Simulation summary

* In$_3$P$_2$As (space group Cm): HSE06 hole effective mass (harmonic mean over directions) 0.147 m_e
* Sr2CaTe3 (space group P-3m1): LDA hole effective mass (harmonic mean over directions) 0.309 m_e, G$_{VRH}$ 24.57 GPa, Young's modulus E in the Hill approximation 61.42 GPa, single-crystal elastic constant C11 71.58 GPa, single-crystal elastic constant C12 21.19 GPa
* GdSiO (space group C2/m): PBEsol hole effective mass (harmonic mean over directions) 0.945 m_e, G$_{VRH}$ 65.65 GPa, Young's modulus E in the Hill approximation 163.6 GPa, maximum spin magnetic moment on a single atom 6.800 μB, Voigt-Reuss-Hill Poisson ratio ν$_{VRH}$ 0.246, polycrystalline longitudinal sound velocity 5.506 km s⁻¹
* YPdP (space group F$\bar{4}$3m): EV93 hole effective mass (harmonic mean over directions) 0.159 m_e
* ordered Cs$_{0.5}$Rb$_{0.5}$HBr$_2$ (space group I422): PBEsol (remark: doubtful) hole effective mass (harmonic mean over directions) 1.071 m_e
* ordered Ba$_{0.5}$Sr$_{0.25}$Ca$_{0.25}$S (space group P2/m): TASK hole effective mass (harmonic mean over directions) 0.751 m_e
* ordered Mg$_{0.6}$Hg$_{0.4}$Te (space group R3m): LDA hole effective mass (harmonic mean over directions) 0.125 m_e
* PbCd$_2$Se$_3$ (space group Imm2): TPSS (remark: doubtful) hole effective mass (harmonic mean over directions) 0.591 m_e
* Zn$_2$PbO$_4$ (space group Fd$\bar{3}$m): HSE06 (remark: doubtful) hole effective mass (harmonic mean over directions) 1.813 m_e
* Al$_3$As$_2$Sb (space group I$\bar{4}$m2): r2SCAN hole effective mass (harmonic mean over directions) 0.245 m_e
* Cd4HgTe5 (space group I-4): r2SCAN hole effective mass (harmonic mean over directions) 0.163 m_e
* GaAl$_2$B$_2$Sb$_5$ (space group Imm2): r2SCAN (remark: doubtful: the gap is so narrow that the bands may be inverted) hole effective mass (harmonic mean over directions) 0.160 m_e
* ordered Sn$_{0.2}$Si$_{0.8}$C (space group I$\bar{4}$): mBJ hole effective mass (harmonic mean over directions) 0.518 m_e
* LiZnP (lithium zinc phosphide) (space group P6$_3$mc): PBEsol hole effective mass (harmonic mean over directions) 0.242 m_e, G$_{VRH}$ 47.81 GPa, Young's modulus E in the Hill approximation 117.3 GPa, single-crystal elastic constant C11 146.1 GPa, single-crystal elastic constant C12 62.46 GPa
* Ag$_3$AuS$_2$ (space group R32): LDA hole effective mass (harmonic mean over directions) 0.877 m_e
* MgTiRhIn (space group F$\bar{4}$3m): WC hole effective mass (harmonic mean over directions) 0.943 m_e